First-principles data

When La4Ca3O9 in R32, No. 155 is calculated with MACE-MPA-0 (machine-learned potential), the V/N is 17.9 Å³/atom.
We ran r²SCAN on Al4Ga2N5P in P3m1, No. 156 (biaxially strained by +1.5% in the (11-20) plane) and found that its V/N is 12.3 Å³/atom.
When ordered Cd0.25Mg0.75Se0.5S0.25Te0.25 in Cm, No. 8 is calculated with HSE06, the V/N is 27.6 Å³/atom.
When InGaAl2P4 in Amm2 is calculated with PET-OMAD-S (machine-learned potential), the V/N is 21.5 Å³/atom.